Calculated properties

## SnHf3Se8 (P-3m1)
r2SCAN+rVV10 results
volume: 25.7 Å³ per atom

## NiCuTe2 (P-3m1), (10-10) facet, film thickness 10.8 Å
PBE results
surface energy: 0.39 J/m²

## TaTlS3 (Pnma), (010) facet, film thickness 6.9 Å
rev-vdW-DF2 results
ionization potential: 6.17 eV

## silicon, (110) facet, d_slab = 7.7 Å, hydrogen termination
vdW-DF-cx results
ionization potential: 4.85 eV

## WMoTe4 (C2/m)
GLLB-SC results
calculated band gap: 1.16 eV

## cesium oxide (R-3m), (11-20) facet, film thickness 8.5 Å
PBE+D3(BJ) results
remark: doubtful: it includes the strain energy of another functional's geometry
surface energy: 0.22 J/m²

## Si3CGe2 (P3m1), (11-20) surface, 5.5 Å film
PBEsol results
surface energy: 0.80 J/m²

## PZT 50/50 (Amm2)
PBE results
remark: doubtful
hole mass (harmonic mean over directions): 0.613 m_e

## wurtzite silicon carbide, (10-10) facet, d_slab = 8.0 Å, hydrogen termination
PBEsol results
ionization potential: 4.97 eV

## MoSeTe (Pnma), nanosheet, 1 ML
LDA results
ionization potential: 5.25 eV

## Ti2HfSrBa2O9 (P3m1)
WC results
volume: 12.9 Å³ per atom

## NiMnSeTe (P3m1), (11-20) facet, film thickness 5.8 Å
PBE results
net moment: 0.63 μB per atom

## FeB-type hafnium monosilicide, (100) facet, film thickness 13.6 Å
PBE results
calculated band gap: 0.00 eV

## zinc-blende GaBi (F-43m), Se substituting for Bi, 12.5% Se
PBE results
lattice constant a: 6.420 Å
mean distance from the doped site to its 4 nearest neighbours: 2.729 Å
change in volume per atom: -1.563 %

## NbTaK2O6 (Fm-3m), Ta_Nb^×, supercell size: 40 atoms, reference: pure elements
PBEsol results
defect formation energy: -0.61 eV

## WRuO4 (P-421m), neutral O vacancy (next to 1 Ru and 2 W), 24-atom cell, from the pure elements
vdW-DF2 results
remark: doubtful: it includes the strain energy of another functional's geometry
defect formation energy: 4.25 eV

## TaSiC2 (P63mc), (11-20) surface, 8.0 Å film
PBEsol results
mean distance to the nearest neighbour: 1.904 Å
distance between the film's outermost nuclei: 6.598 Å
shortest distance between two atoms: 1.810 Å

## Pt5Ni3Ge2Si6 (Pm), neutral Si vacancy (site 6 of 6), 32-atom cell, from the pure elements
PBE results
defect formation energy: 1.12 eV

## gamma-titanium aluminide (P4/mmm), (110) facet, film thickness 16.0 Å
PBEsol results
density of states within about 0.2 eV of the Fermi level: 1.006 states/eV per atom

## AlInPAs (R3m), (11-20) facet, film thickness 8.2 Å
RPBE+D3 results
ionization potential: 5.23 eV

## simple cubic germanium, Si_Ge, substituted fraction x = 1/32
r2SCAN results
density of states within about 0.4 eV of the Fermi level: 0.436 states/eV per atom

## rock-salt InN (Fm-3m)
RPBE results
energy of formation: 0.31 eV per atom
expt.: InN (wurtzite, P63mc): formation enthalpy = -21 kJ/mol (298 K)

## LiGaTe2 (P-4m2), neutral Ga vacancy, 32-atom cell, from the pure elements
PBEsol results
defect formation energy: 3.21 eV

## 1T-HfS2 (P-3m1), sheet, 2 layers
vdW-DF2 results
cleavage energy: 0.29 J/m²